Relaxed structures from a DFT study of Cl at the Σ9 (221)[1-10] symmetric tilt grain boundary in bcc W

They can include metastable forms and reference structures, such as a clean host or a free molecule. Learned potentials proposed many of the starting structures, and made any amorphous part.

A periodic cell (ClW148), relaxed in r2SCAN with the first 21 atoms held:
149
Lattice="11.2041 -6.7224 0 2.2408 6.7224 0 0 0 26.5355" pbc="T T T"
W 1.91 5.359 0.005
W 10.333 -1.673 0.232
W 1.039 2.964 0.796
W 5.699 3 0.773
W 7.982 -3.824 0.975
W 3.435 1.227 1.162
W 10.158 -5.342 1.298
W 7.951 1.396 1.281
W 1.156 0.064 1.926
W 5.783 0.05 1.89
W 12.121 0.029 24.604
W 3.322 0.076 24.6
W 5.559 1.39 25.25
W 9.988 1.42 25.211
W 1.021 1.227 25.325
W 9.931 -3.832 25.562
W 7.912 2.999 25.694
W 3.281 2.976 25.755
W 7.577 -1.688 26.28
W 4.79 -1.349 26.514
W 4.476 5.327 26.528
W 10.187 0.087 2.01
W 3.465 -1.498 2.425
W 7.985 -1.496 2.426
W 12.361 -1.503 2.498
W 3.431 3.731 2.712
W 5.71 -2.99 2.794
W 10.158 -2.998 2.923
W 1.204 2.251 3.446
W 5.675 2.25 3.41
W 7.924 -4.486 3.525
W 3.445 0.769 3.928
W 10.169 -5.958 4.015
W 7.924 0.771 3.986
W 5.692 -0.761 4.48
W 3.436 5.956 4.489
W 10.153 -0.748 4.562
W 7.917 -2.232 5.04
W 12.392 -2.244 5.039
W 5.676 4.473 4.986
W 3.43 2.996 5.487
W 7.914 2.993 5.522
W 10.155 -3.725 5.572
W 5.668 1.499 6.033
W 1.194 1.504 6.064
W 10.15 1.508 6.111
W 3.429 0.003 6.546
W 7.904 0 6.617
W 12.388 0.008 6.618
W 5.667 -1.504 7.103
W 3.419 5.224 7.083
W 10.143 -1.491 7.162
W 5.662 3.727 7.617
W 7.905 -2.995 7.702
W 12.374 -2.984 7.666
W 10.136 -4.463 8.202
W 3.415 2.238 8.156
W 7.904 2.239 8.164
W 5.649 0.745 8.64
W 1.179 0.775 8.656
W 10.138 0.774 8.732
W 3.408 -0.76 9.139
W 7.9 -0.778 9.246
W 12.361 -0.736 9.235
W 3.396 4.503 9.643
W 5.659 -2.286 9.725
W 10.128 -2.242 9.802
W 5.624 2.957 10.283
W 1.171 3.03 10.355
W 7.889 -3.73 10.496
W 7.857 1.496 10.746
W 10.168 -5.203 10.781
W 3.371 1.537 10.778
W 5.629 -0.09 11.118
W 1.202 -0.033 11.195
W 10.113 -0.049 11.337
W 3.345 -1.525 11.706
W 7.845 -1.282 12.044
W 12.377 -1.277 12.004
W 3.391 3.909 12.172
W 5.548 -2.996 12.441
W 10.208 -2.97 12.472
W 6.281 1.454 13.146
Cl 4.284 0.04 13.205
W 0.555 1.354 13.241
W 9.156 -5.325 13.266
W 8.846 1.395 13.254
W 3.323 2.1 13.826
W 7.842 -2.979 14.047
W 12.376 -2.914 14.129
W 5.501 3.784 14.165
W 10.076 -1.229 14.457
W 3.327 5.287 14.592
W 5.576 -1.444 14.675
W 7.744 -0.036 15.187
W 12.367 -0.047 15.22
W 3.247 -0.031 15.399
W 10.062 1.508 15.721
W 1.086 1.525 15.811
W 5.537 1.516 15.816
W 10.049 -3.711 16.081
W 7.801 2.976 16.115
W 3.311 3.042 16.308
W 7.811 -2.247 16.73
W 12.259 -2.225 16.782
W 5.552 4.478 16.818
W 10.035 -0.751 17.247
W 5.555 -0.757 17.307
W 3.296 5.975 17.337
W 10.027 -5.948 17.824
W 7.797 0.759 17.808
W 3.302 0.756 17.899
W 7.791 -4.468 18.31
W 5.547 2.248 18.371
W 1.057 2.26 18.373
W 5.55 -2.988 18.836
W 10.024 -2.983 18.831
W 3.294 3.747 18.918
W 3.299 -1.495 19.425
W 7.79 -1.488 19.36
W 12.252 -1.491 19.406
W 5.541 0.009 19.927
W 10.023 0.007 19.891
W 1.047 0.009 19.952
W 10.015 -5.218 20.432
W 7.779 1.512 20.424
W 3.289 1.506 20.49
W 7.777 -3.727 20.943
W 1.043 2.998 21.016
W 5.537 3.008 21.015
W 5.54 -2.229 21.472
W 10.008 -2.239 21.486
W 3.284 4.48 21.529
W 3.286 -0.754 22.032
W 12.231 -0.771 22.026
W 7.779 -0.735 21.967
W 5.534 0.792 22.544
W 10 0.764 22.505
W 1.032 0.758 22.576
W 10.006 -4.502 23.026
W 7.772 2.265 23.044
W 3.281 2.267 23.101
W 7.771 -2.992 23.591
W 12.212 -3.008 23.759
W 5.537 3.757 23.772
W 5.576 -1.477 24.014
W 9.939 -1.503 24.095
W 3.249 5.215 24.099
W 7.78 0.104 24.544

A periodic cell (ClW147), relaxed in r2SCAN with the first 21 atoms held:
148
Lattice="11.2041 -6.7224 0 2.2408 6.7224 0 0 0 26.5355" pbc="T T T"
W 1.91 5.359 0.005
W 10.333 -1.673 0.232
W 1.039 2.964 0.796
W 5.699 3 0.773
W 7.982 -3.824 0.975
W 3.435 1.227 1.162
W 10.158 -5.342 1.298
W 7.951 1.396 1.281
W 1.156 0.064 1.926
W 5.783 0.05 1.89
W 12.121 0.029 24.604
W 3.322 0.076 24.6
W 5.559 1.39 25.25
W 9.988 1.42 25.211
W 1.021 1.227 25.325
W 9.931 -3.832 25.562
W 7.912 2.999 25.694
W 3.281 2.976 25.755
W 7.577 -1.688 26.28
W 4.79 -1.349 26.514
W 4.476 5.327 26.528
W 10.189 0.08 2.024
W 3.463 -1.503 2.439
W 7.985 -1.503 2.441
W 12.366 -1.511 2.512
W 3.433 3.724 2.739
W 5.708 -2.996 2.81
W 10.164 -3.011 2.938
W 5.674 2.241 3.429
W 7.928 -4.498 3.539
W 1.21 2.238 3.468
W 10.177 -5.976 4.037
W 3.448 0.756 3.955
W 7.923 0.758 4.003
W 5.689 -0.773 4.503
W 3.442 5.937 4.521
W 10.162 -0.767 4.582
W 5.676 4.456 5.018
W 12.404 -2.266 5.071
W 7.92 -2.249 5.058
W 3.436 2.973 5.532
W 7.915 2.977 5.547
W 10.165 -3.751 5.603
W 1.202 1.477 6.107
W 5.67 1.476 6.077
W 10.157 1.483 6.132
W 3.429 -0.021 6.604
W 7.912 -0.023 6.635
W 12.401 -0.025 6.656
W 5.669 -1.522 7.139
W 10.153 -1.522 7.188
W 3.43 5.198 7.152
W 7.905 -3.019 7.723
W 12.396 -3.022 7.716
W 5.662 3.713 7.662
W 10.155 -4.505 8.233
W 3.422 2.216 8.203
W 7.903 2.219 8.196
W 1.19 0.728 8.734
W 5.656 0.718 8.698
W 10.15 0.73 8.749
W 3.431 -0.787 9.243
W 7.888 -0.795 9.272
W 12.388 -0.797 9.294
W 5.659 -2.264 9.783
W 10.15 -2.297 9.815
W 3.407 4.44 9.792
W 5.648 2.972 10.297
W 7.889 -3.781 10.46
W 1.19 2.963 10.46
W 10.164 -5.268 10.812
W 3.438 1.467 10.796
W 7.857 1.481 10.75
W 1.265 -0.131 11.338
W 10.076 -0.117 11.343
W 5.621 -0.037 11.368
W 3.417 -1.525 11.939
W 7.853 -1.441 11.959
W 12.405 -1.304 12.064
W 5.585 -2.985 12.437
W 10.141 -3.04 12.489
W 3.484 3.657 12.495
W 5.718 2.073 12.919
W 11.159 1.341 13.242
W 11.508 -5.401 13.253
W 8.529 1.23 13.297
W 3.055 1.087 13.406
W 5.564 -0.85 14.005
W 7.825 -3.06 14.07
W 1.255 3.654 14.05
W 10.074 -1.293 14.432
W 5.58 4.074 14.426
W 3.302 5.436 14.502
W 7.778 -0.166 15.228
W 12.306 -0.072 15.182
W 7.835 2.882 15.425
W 3.314 -0.191 15.574
W 5.473 1.374 15.588
W 10.064 1.456 15.724
W 1.135 1.493 15.758
W 10.074 -3.749 16.013
W 3.33 2.994 16.055
W 7.805 -2.272 16.706
W 12.283 -2.256 16.714
Cl 6.268 4.2 16.773
W 10.041 -0.783 17.234
W 5.581 -0.712 17.303
W 3.277 5.973 17.304
W 10.042 -5.959 17.787
W 7.773 0.802 17.76
W 3.288 0.829 17.924
W 7.774 -4.469 18.272
W 1.051 2.274 18.329
W 5.522 2.318 18.283
W 5.577 -2.958 18.834
W 10.021 -2.986 18.796
W 3.285 3.775 18.843
W 7.794 -1.469 19.337
W 12.245 -1.489 19.375
W 3.271 -1.445 19.423
W 1.039 0.021 19.925
W 5.537 0.048 19.895
W 10.018 0.015 19.863
W 10.008 -5.211 20.404
W 7.766 1.524 20.392
W 3.287 1.54 20.466
W 7.771 -3.714 20.92
W 1.043 3.011 20.982
W 5.528 3.03 20.968
W 5.543 -2.216 21.446
W 10.001 -2.232 21.464
W 3.274 4.49 21.508
W 7.771 -0.721 21.944
W 12.226 -0.762 22.003
W 3.287 -0.741 21.997
W 5.527 0.809 22.521
W 9.996 0.772 22.486
W 1.032 0.766 22.554
W 10.005 -4.497 23.011
W 7.765 2.275 23.027
W 3.279 2.275 23.087
W 7.767 -2.985 23.575
W 12.212 -3.004 23.742
W 5.535 3.766 23.748
W 5.57 -1.468 24.003
W 9.935 -1.5 24.08
W 3.253 5.222 24.083
W 7.777 0.107 24.531

A slab (ClW148), relaxed in r2SCAN with the first 21 atoms held:
149
Lattice="11.2041 -6.7224 0 2.2408 6.7224 0 0 0 38.45" pbc="T T F"
W 12.135 0.045 17.846
W 3.333 0.087 17.829
W 10.001 1.436 18.449
W 5.567 1.406 18.485
W 1.035 1.242 18.561
W 9.951 -3.811 18.805
W 7.915 3.011 18.934
W 3.298 2.985 18.987
W 7.59 -1.7 19.504
W 4.804 -1.333 19.755
W 4.493 5.34 19.76
W 1.932 5.364 19.775
W 10.347 -1.648 20.003
W 5.712 3.011 20.547
W 1.056 2.975 20.565
W 7.99 -3.815 20.746
W 3.447 1.26 20.946
W 10.169 -5.329 21.072
W 7.964 1.414 21.062
W 1.169 0.076 21.694
W 5.792 0.073 21.661
W 1.036 0.881 6.506
W 5.516 0.884 6.503
W 10.002 0.884 6.496
W 10.002 -4.415 6.942
W 3.276 2.31 6.944
W 7.759 2.308 6.939
W 7.758 -2.925 7.418
W 12.241 -2.926 7.424
W 5.514 3.798 7.423
W 5.515 -1.459 7.868
W 10 -1.458 7.866
W 3.274 5.261 7.874
W 3.275 0.008 8.297
W 7.758 0.008 8.291
W 12.24 0.006 8.295
W 1.035 1.518 8.918
W 5.514 1.521 8.914
W 9.998 1.519 8.908
W 10.001 -3.722 9.437
W 3.275 3.001 9.443
W 7.757 3.003 9.433
W 7.759 -2.221 9.948
W 12.24 -2.224 9.961
W 5.513 4.502 9.959
W 5.514 -0.732 10.477
W 10.003 -0.736 10.474
W 3.276 5.987 10.487
W 10.001 -5.957 11.015
W 3.272 0.768 11.025
W 7.757 0.769 11.008
W 7.761 -4.459 11.563
W 1.038 2.26 11.581
W 5.514 2.268 11.575
W 5.514 -2.957 12.081
W 10.003 -2.967 12.088
W 3.275 3.758 12.105
W 3.272 -1.464 12.613
W 7.761 -1.462 12.593
W 12.242 -1.474 12.617
W 5.513 0.031 13.132
W 10.004 0.022 13.124
W 1.032 0.019 13.151
W 10.003 -5.215 13.665
W 3.273 1.513 13.683
W 7.755 1.526 13.654
W 7.76 -3.716 14.172
W 1.037 3.003 14.216
W 5.517 3.02 14.211
W 5.52 -2.213 14.692
W 10 -2.23 14.714
W 3.275 4.489 14.733
W 12.229 -0.764 15.247
W 3.275 -0.743 15.237
W 7.764 -0.724 15.194
W 9.994 0.774 15.737
W 1.032 0.766 15.79
W 5.522 0.804 15.758
W 10.006 -4.492 16.256
W 3.277 2.277 16.313
W 7.762 2.277 16.271
W 7.767 -2.974 16.823
W 12.218 -2.994 16.982
W 5.532 3.773 16.986
W 5.568 -1.461 17.241
W 9.941 -1.487 17.325
W 3.254 5.229 17.32
W 7.78 0.114 17.778
W 10.207 0.099 21.803
W 3.484 -1.485 22.212
W 8.001 -1.487 22.208
W 12.389 -1.496 22.283
W 3.458 3.744 22.513
W 5.729 -2.977 22.588
W 10.187 -2.991 22.7
W 1.236 2.257 23.237
W 5.703 2.262 23.206
W 7.953 -4.476 23.311
W 3.476 0.779 23.729
W 10.206 -5.949 23.801
W 7.95 0.782 23.777
W 5.719 -0.745 24.272
W 10.192 -0.74 24.348
W 3.473 5.963 24.289
W 7.956 -2.214 24.818
W 12.433 -2.236 24.826
W 5.712 4.487 24.784
W 3.473 3.008 25.298
W 7.949 3.013 25.316
W 10.199 -3.717 25.362
W 5.711 1.521 25.839
W 1.239 1.516 25.859
W 10.193 1.518 25.888
W 3.474 0.02 26.361
W 7.948 0.019 26.391
W 12.441 0.014 26.412
W 5.71 -1.474 26.886
W 3.478 5.237 26.891
W 10.192 -1.489 26.957
W 5.711 3.749 27.444
W 7.953 -2.981 27.483
W 12.437 -2.985 27.477
W 10.196 -4.47 28.001
W 3.478 2.247 27.98
W 7.948 2.249 27.982
W 10.183 0.749 28.539
W 1.243 0.755 28.506
W 5.714 0.759 28.505
W 3.472 -0.74 29.019
W 7.951 -0.746 29.043
W 12.429 -0.726 29.015
W 5.707 -2.22 29.549
W 3.462 4.511 29.554
W 10.216 -2.25 29.686
W 7.964 -3.716 30.132
W 1.236 3.013 30.122
W 5.704 2.987 30.151
W 10.197 -5.227 30.53
W 3.485 1.549 30.609
W 7.951 1.541 30.593
W 1.216 0.039 31.012
W 5.726 0.056 31.033
W 10.214 0.055 31.038
W 3.456 -1.427 31.509
W 7.92 -1.397 31.494
W 12.449 -1.42 31.595
W 5.714 -2.867 31.947
W 3.477 3.853 32.004
Cl 1.887 4.455 33.804

A slab (ClW147), relaxed in r2SCAN with the first 21 atoms held:
148
Lattice="11.2041 -6.7224 0 2.2408 6.7224 0 0 0 38.45" pbc="T T F"
W 12.135 0.045 17.846
W 3.333 0.087 17.829
W 10.001 1.436 18.449
W 5.567 1.406 18.485
W 1.035 1.242 18.561
W 9.951 -3.811 18.805
W 7.915 3.011 18.934
W 3.298 2.985 18.987
W 7.59 -1.7 19.504
W 4.804 -1.333 19.755
W 4.493 5.34 19.76
W 1.932 5.364 19.775
W 10.347 -1.648 20.003
W 5.712 3.011 20.547
W 1.056 2.975 20.565
W 7.99 -3.815 20.746
W 3.447 1.26 20.946
W 10.169 -5.329 21.072
W 7.964 1.414 21.062
W 1.169 0.076 21.694
W 5.792 0.073 21.661
Cl 10.649 -5.24 4.671
W 1.034 0.88 6.47
W 5.52 0.88 6.524
W 10.006 -4.397 6.882
W 3.256 2.321 6.961
W 7.726 2.346 6.978
W 7.777 -2.924 7.439
W 5.529 3.803 7.436
W 12.22 -2.936 7.464
W 9.998 -1.479 7.949
W 5.517 -1.438 7.875
W 3.285 5.293 7.861
W 3.265 0.008 8.312
W 7.769 0.029 8.341
W 12.238 0.037 8.35
W 10.018 1.496 8.793
W 1.022 1.535 8.917
W 5.51 1.526 8.92
W 3.274 3.006 9.448
W 7.755 2.999 9.429
W 9.989 -3.703 9.464
W 7.747 -2.228 9.941
W 12.246 -2.222 9.97
W 5.518 4.504 9.96
W 5.512 -0.73 10.482
W 9.999 -0.726 10.476
W 3.277 5.993 10.486
W 9.996 -5.961 11.002
W 3.272 0.773 11.025
W 7.759 0.764 10.996
W 7.755 -4.467 11.528
W 1.037 2.264 11.582
W 5.514 2.272 11.579
W 5.515 -2.961 12.082
W 10 -2.969 12.076
W 3.274 3.761 12.106
W 3.272 -1.46 12.619
W 7.76 -1.467 12.597
W 12.239 -1.47 12.622
W 1.03 0.024 13.147
W 5.514 0.034 13.13
W 10.002 0.024 13.116
W 9.996 -5.211 13.662
W 3.272 1.517 13.684
W 7.76 1.53 13.652
W 7.761 -3.715 14.17
W 1.035 3.005 14.216
W 5.516 3.022 14.212
W 5.519 -2.212 14.692
W 10 -2.227 14.717
W 3.273 4.491 14.735
W 12.227 -0.76 15.244
W 3.275 -0.741 15.236
W 7.764 -0.724 15.192
W 9.992 0.776 15.738
W 1.031 0.768 15.789
W 5.523 0.805 15.758
W 10.005 -4.492 16.254
W 3.277 2.277 16.313
W 7.761 2.277 16.268
W 7.766 -2.975 16.821
W 12.218 -2.996 16.988
W 5.531 3.773 16.987
W 5.568 -1.462 17.24
W 9.941 -1.488 17.322
W 3.254 5.229 17.32
W 7.779 0.115 17.778
W 10.209 0.099 21.805
W 3.485 -1.485 22.211
W 8.002 -1.487 22.207
W 12.389 -1.497 22.283
W 3.458 3.743 22.512
W 5.73 -2.976 22.587
W 10.187 -2.992 22.703
W 1.236 2.255 23.237
W 5.703 2.262 23.205
W 7.953 -4.476 23.312
W 3.477 0.779 23.728
W 10.206 -5.951 23.806
W 7.95 0.782 23.776
W 5.721 -0.745 24.272
W 10.19 -0.74 24.346
W 3.474 5.962 24.287
W 7.958 -2.214 24.819
W 12.433 -2.237 24.827
W 5.713 4.487 24.782
W 3.473 3.007 25.296
W 7.95 3.013 25.315
W 10.199 -3.714 25.361
W 5.712 1.521 25.838
W 1.239 1.516 25.859
W 10.193 1.518 25.89
W 3.475 0.019 26.358
W 7.95 0.02 26.392
W 12.439 0.018 26.404
W 5.71 -1.473 26.886
W 3.475 5.239 26.888
W 10.197 -1.488 26.963
W 5.711 3.748 27.44
W 7.953 -2.98 27.483
W 12.439 -2.983 27.475
W 10.195 -4.475 28.005
W 3.479 2.247 27.973
W 7.948 2.251 27.983
W 10.185 0.749 28.546
W 1.238 0.756 28.505
W 5.715 0.761 28.502
W 3.473 -0.734 29.019
W 7.949 -0.745 29.041
W 12.44 -0.738 29.048
W 5.703 -2.218 29.545
W 3.48 4.501 29.548
W 10.199 -2.258 29.691
W 7.959 -3.717 30.136
W 1.236 2.996 30.127
W 5.705 2.987 30.153
W 10.195 -5.201 30.551
W 3.478 1.53 30.597
W 7.951 1.544 30.597
W 1.218 0.058 31.037
W 5.722 0.055 31.037
W 10.195 0.067 31.042
W 3.463 -1.411 31.513
W 7.915 -1.395 31.495
W 12.49 -1.408 31.505
W 5.709 -2.862 31.948
W 3.47 3.865 31.958

A slab (ClW147), relaxed in r2SCAN with the first 21 atoms held:
148
Lattice="11.2041 -6.7224 0 2.2408 6.7224 0 0 0 38.45" pbc="T T F"
W 12.135 0.045 17.846
W 3.333 0.087 17.829
W 10.001 1.436 18.449
W 5.567 1.406 18.485
W 1.035 1.242 18.561
W 9.951 -3.811 18.805
W 7.915 3.011 18.934
W 3.298 2.985 18.987
W 7.59 -1.7 19.504
W 4.804 -1.333 19.755
W 4.493 5.34 19.76
W 1.932 5.364 19.775
W 10.347 -1.648 20.003
W 5.712 3.011 20.547
W 1.056 2.975 20.565
W 7.99 -3.815 20.746
W 3.447 1.26 20.946
W 10.169 -5.329 21.072
W 7.964 1.414 21.062
W 1.169 0.076 21.694
W 5.792 0.073 21.661
W 1.039 0.876 6.528
W 9.994 0.887 6.506
W 9.991 -4.395 6.954
W 3.246 2.342 6.983
W 7.804 2.329 6.966
W 7.74 -2.923 7.431
W 12.254 -2.93 7.433
W 5.516 3.802 7.44
W 5.513 -1.462 7.927
W 10.004 -1.451 7.865
W 3.278 5.278 7.877
W 3.282 0.02 8.345
W 7.755 0.017 8.34
W 12.235 0 8.309
W 5.518 1.483 8.794
W 1.03 1.519 8.926
W 10.004 1.52 8.913
W 10.001 -3.717 9.441
W 3.274 2.993 9.44
W 7.757 3.004 9.427
W 5.505 4.489 9.943
W 7.761 -2.224 9.956
W 12.247 -2.226 9.965
W 5.512 -0.731 10.473
W 10.005 -0.736 10.479
W 3.275 5.985 10.491
W 10.001 -5.958 11.018
W 3.276 0.758 11.011
W 7.755 0.762 10.998
W 5.516 2.256 11.533
W 7.757 -4.459 11.567
W 1.039 2.261 11.586
W 5.511 -2.96 12.075
W 10.004 -2.968 12.091
W 3.278 3.75 12.103
W 3.272 -1.473 12.614
W 7.758 -1.461 12.597
W 12.245 -1.474 12.623
W 1.035 0.018 13.149
W 5.512 0.032 13.123
W 10.003 0.023 13.122
W 10.004 -5.216 13.667
W 3.28 1.516 13.678
W 7.748 1.526 13.65
W 7.759 -3.717 14.173
W 1.038 3.001 14.217
W 5.517 3.018 14.21
W 5.52 -2.214 14.689
W 9.999 -2.23 14.715
W 3.276 4.487 14.733
W 12.229 -0.764 15.246
W 3.276 -0.745 15.233
W 7.762 -0.724 15.191
W 9.992 0.774 15.736
W 1.033 0.765 15.789
W 5.521 0.802 15.756
W 10.007 -4.492 16.257
W 3.277 2.274 16.31
W 7.761 2.276 16.269
W 7.767 -2.977 16.825
W 12.219 -2.995 16.983
W 5.532 3.771 16.977
W 5.567 -1.462 17.239
W 9.941 -1.487 17.325
W 3.255 5.227 17.318
W 7.78 0.114 17.778
W 10.209 0.098 21.806
W 3.485 -1.486 22.21
W 8.003 -1.487 22.207
W 12.388 -1.497 22.283
W 3.458 3.743 22.513
W 5.73 -2.974 22.584
W 10.186 -2.992 22.703
W 1.236 2.255 23.236
W 5.705 2.261 23.206
W 7.952 -4.476 23.313
W 3.477 0.778 23.726
W 10.206 -5.952 23.805
W 7.95 0.783 23.777
W 5.722 -0.746 24.271
W 10.19 -0.74 24.347
W 3.475 5.962 24.286
W 7.956 -2.215 24.821
W 12.432 -2.237 24.826
W 5.716 4.486 24.784
W 3.474 3.007 25.293
W 7.95 3.01 25.32
W 10.199 -3.714 25.361
W 5.712 1.518 25.84
W 1.24 1.516 25.857
W 10.193 1.516 25.89
W 3.477 0.019 26.358
W 7.95 0.018 26.397
W 12.438 0.018 26.404
W 5.711 -1.476 26.895
W 3.475 5.239 26.885
W 10.196 -1.487 26.962
W 5.71 3.746 27.441
W 7.954 -2.981 27.483
W 12.44 -2.985 27.471
W 10.194 -4.478 28.001
W 3.48 2.246 27.97
W 7.95 2.246 27.989
W 10.173 0.75 28.55
W 1.24 0.755 28.503
W 5.727 0.768 28.505
W 3.476 -0.732 29.013
W 7.947 -0.747 29.047
W 12.441 -0.739 29.043
W 5.701 -2.217 29.535
W 3.478 4.504 29.545
W 10.211 -2.265 29.679
W 7.946 -3.706 30.127
W 1.239 2.998 30.123
W 5.714 2.998 30.129
W 10.192 -5.203 30.546
W 3.482 1.535 30.596
W 7.947 1.536 30.68
W 5.706 0.029 31.026
W 10.223 0.035 31.027
W 1.213 0.061 31.032
W 3.472 -1.41 31.505
W 7.903 -1.446 31.495
W 12.491 -1.409 31.506
W 5.707 -2.818 32.025
W 3.464 3.862 31.951
Cl 7.927 1.91 33.321

A slab (W148), relaxed in r2SCAN with the first 21 atoms held:
148
Lattice="11.2041 -6.7224 0 2.2408 6.7224 0 0 0 38.45" pbc="T T F"
W 12.135 0.045 17.846
W 3.333 0.087 17.829
W 10.001 1.436 18.449
W 5.567 1.406 18.485
W 1.035 1.242 18.561
W 9.951 -3.811 18.805
W 7.915 3.011 18.934
W 3.298 2.985 18.987
W 7.59 -1.7 19.504
W 4.804 -1.333 19.755
W 4.493 5.34 19.76
W 1.932 5.364 19.775
W 10.347 -1.648 20.003
W 5.712 3.011 20.547
W 1.056 2.975 20.565
W 7.99 -3.815 20.746
W 3.447 1.26 20.946
W 10.169 -5.329 21.072
W 7.964 1.414 21.062
W 1.169 0.076 21.694
W 5.792 0.073 21.661
W 1.038 0.876 6.528
W 9.992 0.887 6.507
W 9.99 -4.395 6.955
W 3.245 2.342 6.984
W 7.803 2.329 6.966
W 7.739 -2.923 7.431
W 12.252 -2.931 7.433
W 5.515 3.802 7.44
W 5.512 -1.463 7.927
W 10.003 -1.451 7.865
W 3.277 5.278 7.878
W 3.281 0.02 8.345
W 7.754 0.017 8.341
W 12.233 0 8.309
W 5.516 1.483 8.794
W 1.028 1.519 8.927
W 10.003 1.52 8.914
W 10 -3.717 9.442
W 3.272 2.993 9.44
W 7.756 3.004 9.427
W 5.504 4.489 9.944
W 7.76 -2.224 9.956
W 12.246 -2.226 9.965
W 5.511 -0.732 10.473
W 10.004 -0.736 10.479
W 3.273 5.985 10.491
W 10 -5.959 11.019
W 3.275 0.758 11.012
W 7.754 0.762 10.998
W 5.515 2.256 11.534
W 7.756 -4.459 11.567
W 1.038 2.26 11.586
W 5.51 -2.96 12.076
W 10.003 -2.968 12.091
W 3.277 3.75 12.104
W 3.271 -1.473 12.614
W 7.757 -1.461 12.597
W 12.244 -1.474 12.623
W 1.034 0.018 13.149
W 5.511 0.032 13.123
W 10.002 0.023 13.122
W 10.003 -5.216 13.667
W 3.279 1.516 13.678
W 7.747 1.526 13.65
W 7.758 -3.718 14.173
W 1.037 3.001 14.218
W 5.516 3.018 14.21
W 5.519 -2.214 14.689
W 9.998 -2.23 14.715
W 3.275 4.487 14.733
W 12.229 -0.764 15.247
W 3.275 -0.745 15.233
W 7.762 -0.724 15.192
W 9.992 0.774 15.737
W 1.032 0.765 15.789
W 5.521 0.801 15.756
W 10.006 -4.492 16.257
W 3.277 2.274 16.31
W 7.76 2.275 16.269
W 7.766 -2.977 16.825
W 12.218 -2.995 16.983
W 5.531 3.77 16.977
W 5.566 -1.462 17.239
W 9.941 -1.487 17.325
W 3.254 5.227 17.319
W 7.779 0.114 17.779
W 10.211 0.099 21.804
W 3.483 -1.483 22.21
W 8.006 -1.484 22.206
W 12.39 -1.496 22.285
W 3.458 3.743 22.511
W 5.73 -2.97 22.572
W 10.188 -2.991 22.705
W 1.237 2.256 23.24
W 5.705 2.264 23.206
W 7.956 -4.474 23.31
W 3.477 0.779 23.73
W 10.209 -5.952 23.808
W 7.952 0.785 23.776
W 5.722 -0.745 24.27
W 10.194 -0.74 24.348
W 3.476 5.962 24.289
W 7.958 -2.215 24.818
W 12.436 -2.237 24.831
W 5.715 4.486 24.783
W 3.474 3.008 25.298
W 7.952 3.012 25.315
W 10.205 -3.714 25.366
W 5.707 1.517 25.841
W 1.242 1.517 25.865
W 10.204 1.514 25.892
W 3.475 0.02 26.361
W 7.953 0.016 26.384
W 12.448 0.018 26.41
W 5.712 -1.466 26.894
W 3.477 5.241 26.897
W 10.205 -1.489 26.967
W 5.706 3.755 27.435
W 7.964 -2.978 27.474
W 12.446 -2.986 27.483
W 7.947 2.263 27.925
W 10.207 -4.479 28.011
W 3.48 2.243 27.978
W 1.248 0.753 28.522
W 5.722 0.762 28.497
W 10.191 0.759 28.53
W 7.954 -0.752 29.027
W 3.492 -0.731 29.036
W 12.434 -0.732 29.067
W 5.711 -2.234 29.533
W 3.479 4.502 29.562
W 10.214 -2.26 29.691
W 7.996 -3.749 30.112
W 1.245 2.996 30.137
W 5.689 2.991 30.114
W 7.949 1.54 30.524
W 10.2 -5.214 30.574
W 3.499 1.517 30.61
W 1.237 0.052 31.052
W 10.154 0.065 31.142
W 5.781 0.039 31.176
W 3.478 -1.435 31.526
W 7.933 -1.447 31.537
W 12.486 -1.407 31.52
W 5.711 -2.924 31.946
W 3.475 3.864 31.968
W 7.957 0.715 32.798
